DFT results

formula & space group & functional & remark & highest zone-center phonon [cm⁻¹] \\
\hline
monoclinic NiPdPt$_{2}$Co$_{2}$ & C2/m & SevenNet-0 (machine-learned potential) & without LO-TO splitting & 205 \\
orthorhombic ordered ZnS$_{0.5}$Se$_{0.5}$ & Pmn2$_{1}$ & PBEsol & without LO-TO splitting & 320 \\